[HSE06] In2AlNAs2 (P3m1), (11-20) surface, 3.9 Å film: electron affinity (EA) = 3.47 eV
[rVV10] In2S3 (indium sulfide) (#36), sheet, 1L nanosheet: electron affinity (EA) = 5.30 eV
[optB88-vdW] LaIrSiP (#129), substitutional copper impurity at the iridium site (Cu_Ir), substituted fraction x = 1/8: DOS within ~0.4 eV of EF = 0.403 states/eV per atom
[HSE12s] intermetallic La4YGa5 (#123), (1 0 1) surface, 3.6 Å thick layer: electron work function = 3.07 eV
[mBEEF] Ni3RhAl8 (Pm-3m): mean atomic volume = 15.2 Å3/atom
[PBEsol] Nb3SiN (#63), neutral nitrogen vacancy (V_N), 30 atoms/cell: DOS within ~0.4 eV of EF = 0.473 states/eV per atom
[HISS] Ag2SnSe2Te (Cmc21), (010) surface, 11.3 Å film: calculated Eg (direct) = 1.743 eV
[PBEsol] intermetallic LaSc5Zn4 (#123), (1 1 0) surface, 7.0 Å thick layer: surface energy per unit area = 1.30 J/m2
[MVS] intermetallic MgFeIr2 (#225), (1 1 0) surface, 4.3 Å thick layer (remark: doubtful): electron work function = 4.13 eV
[PBEsol] intermetallic Mn3FeNi2 (#123), (1 1 0) surface, 6.0 Å thick layer (remark: doubtful): net magnetic moment μ = 1.66 μ_B/atom
[r2SCAN] InGa5Al2N8 (P-42m), neutral Al vacancy (site 2 of 2), 32-atom cell: calculated maximum gap around the Fermi energy = 0.535 eV, calculated electronic gap between occupied and empty levels = 0.000 eV
[PBEsol] intermetallic MoPt (#123), (1 0 1) surface, 9.0 Å thick layer: calculated VBM–CBM gap = 0.00 eV
[BEEF-vdW] PtTa2Se6, sheet: DOS within ~0.4 eV of EF = 0.175 states/eV per atom
[TASK] YAgS2 (yttrium silver sulfide) (#5): hole effective mass (harmonic mean over directions) = 0.663 m0
[BEEF-vdW] Pb2CdSnTe4 (lead cadmium tin telluride) (#99), (1 1 0) surface, 15.8 Å thick layer: calculated VBM–CBM gap = 0.00 eV
[PBEsol] SrCuSF (#129), (1 0 0) surface, 17.5 Å thick layer: IP = 3.67 eV